First-principles data

CrMo2VN4 (P-6m2), +1.8% shear strain between [11-20] and [0001] | LDA | density of electronic states g(E) within roughly 0.2 eV on either side of the Fermi level: 0.449 states/eV per atom | strain energy: 2.522 meV/atom | τ_shear: 5.108 GPa
CsCl-type RuZr, at 5 GPa | revPBE | density of electronic states g(E) within roughly 0.2 eV on either side of the Fermi level: 0.301 states/eV per atom | ⟨v_F⟩: 6.107 10⁵ m/s
Tl2Ni3CrSe4 (P-4m2), +0.5% uniaxial strain along [001] | PBE | density of electronic states g(E) within roughly 0.2 eV on either side of the Fermi level: 0.933 states/eV per atom | spin polarisation in the vicinity of the Fermi level: 41.12 % | largest single-site spin moment (m_max): 2.792 μ_B
Rh (rhodium metal) | PBE | density of electronic states g(E) within roughly 0.2 eV on either side of the Fermi level: 1.177 states/eV per atom | ⟨v_F⟩: 6.749 10⁵ m/s
Au2LiH6 (P321) | PBEsol | density of electronic states g(E) within roughly 0.2 eV on either side of the Fermi level: 0.109 states/eV per atom
NbZrN2 (P-6m2), -1.5% biaxial strain in the (0001) plane | PBE | density of electronic states g(E) within roughly 0.2 eV on either side of the Fermi level: 0.349 states/eV per atom | ⟨v_F⟩: 4.346 10⁵ m/s | strain energy: 9.896 meV/atom | ⟨σ_∥⟩ (tension positive): -9.651 GPa
ordered Zr0.4Ti0.6N (R-3m), +1% biaxial strain in the (0001) plane, other dimensions held | PW91 | density of electronic states g(E) within roughly 0.2 eV on either side of the Fermi level: 0.419 states/eV per atom
Co2RhRu (P3m1), -0.75% biaxial strain in the (0001) plane | PBEsol | density of electronic states g(E) within roughly 0.2 eV on either side of the Fermi level: 1.046 states/eV per atom | ⟨v_F⟩: 3.686 10⁵ m/s | spin polarisation in the vicinity of the Fermi level: -6.34 % | largest single-site spin moment (m_max): 1.670 μ_B | strain energy: 2.440 meV/atom | ⟨σ_∥⟩ (tension positive): -4.267 GPa
Ag2Bi (R-3m), on the lattice of Ag2In | PBE | density of electronic states g(E) within roughly 0.2 eV on either side of the Fermi level: 0.306 states/eV per atom | ⟨v_F⟩: 11.71 10⁵ m/s
Ni3Co2Fe3 (P-4m2) | PBE | density of electronic states g(E) within roughly 0.2 eV on either side of the Fermi level: 0.740 states/eV per atom | spin polarisation in the vicinity of the Fermi level: -52.62 % | largest single-site spin moment (m_max): 2.613 μ_B
CaCuOS (Pmmm), at 10 GPa | PBEsol (remark: doubtful) | density of electronic states g(E) within roughly 0.2 eV on either side of the Fermi level: 0.229 states/eV per atom
WVGe2Si2 (Amm2) | r2SCAN+SOC | density of electronic states g(E) within roughly 0.2 eV on either side of the Fermi level: 0.325 states/eV per atom
NiPtGeSi (Pm), +2% biaxial strain in the (010) plane, other dimensions held | PBE | density of electronic states g(E) within roughly 0.2 eV on either side of the Fermi level: 0.383 states/eV per atom | strain energy: 11.52 meV/atom | ⟨σ_∥⟩ (tension positive): 6.045 GPa
TaNb2TiC4 (P2/m), +3.6% uniaxial strain along [010], other dimensions held | r2SCAN+rVV10 | density of electronic states g(E) within roughly 0.2 eV on either side of the Fermi level: 0.345 states/eV per atom | strain energy: 24.43 meV/atom | σ (uniaxial, tension positive): 18.88 GPa
Sb2AlP2As (I-4m2) | PBEsol | density of electronic states g(E) within roughly 0.2 eV on either side of the Fermi level: 0.252 states/eV per atom
Ga4ZnNi (C2/m), -0.75% biaxial strain in the (001) plane | PBEsol | density of electronic states g(E) within roughly 0.2 eV on either side of the Fermi level: 0.315 states/eV per atom | ⟨σ_∥⟩ (tension positive): -1.116 GPa
TaMoS3Se (P3m1) | vdW-DF | density of electronic states g(E) within roughly 0.2 eV on either side of the Fermi level: 0.445 states/eV per atom
SnHfSe2Te2, freestanding sheet, +1.2% biaxial strain in its plane | PBEsol (remark: doubtful) | density of electronic states g(E) within roughly 0.2 eV on either side of the Fermi level: 0.217 states/eV per atom
GeSi4C (P3m1) | r2SCAN | density of electronic states g(E) within roughly 0.2 eV on either side of the Fermi level: 0.066 states/eV per atom
Nb2PbBaO6 (P4/mmm), at 10 GPa | PBEsol | density of electronic states g(E) within roughly 0.2 eV on either side of the Fermi level: 0.276 states/eV per atom
Cu2SeCl2 (Pmmm) | rev-vdW-DF2 | density of electronic states g(E) within roughly 0.2 eV on either side of the Fermi level: 0.789 states/eV per atom
ordered Hf0.5Zr0.5N (C2/m) | PBE | density of electronic states g(E) within roughly 0.2 eV on either side of the Fermi level: 0.317 states/eV per atom
AuLa (Cmcm), +4.5% shear strain between [100] and [001] | PBE | density of electronic states g(E) within roughly 0.2 eV on either side of the Fermi level: 0.761 states/eV per atom | ⟨v_F⟩: 4.283 10⁵ m/s
rock-salt silicon carbide (Fm-3m) | PBEsol | density of electronic states g(E) within roughly 0.2 eV on either side of the Fermi level: 0.155 states/eV per atom | ⟨v_F⟩: 5.059 10⁵ m/s | ΔE relative to R3m: 643.2 meV/atom